r2SCAN+rVV10 predicts that o-ZrO2 (Pca2_1) anion-doped with S on 1.56% of the anion sublattice (supercell of Zr32O63S, σij = 0 for all components) has a mean Born effective charge of Zr of 5.38 e, a mean Born effective charge of O of -2.70 e and a mean Born effective charge of S of -1.95 e.